Calculated properties

Compound  Space group  Functional  Heat of formation [eV per atom]
Ga1 In1 K2 S4  C2/c  r²SCAN  -1.21
Hf1 Li1 Pd1  I4mm  r²SCAN  -0.46
La2 O7 Po2  Fd-3m  r²SCAN  -2.31
Hg1 In6 Te4  P-1  r2SCAN+rVV10  -0.23
Ga2 P1 Sb1  I-42d  HSE  -0.35
Ce2 Gd1 Rb5 S8  C2/m  r2SCAN+rVV10  -1.88
Hg1 Mn4 O24 Te4 Y2  P2$_{1}$/m  r2SCAN+U  -1.77
Pt2GaGe  P21/c  r²SCAN  -0.62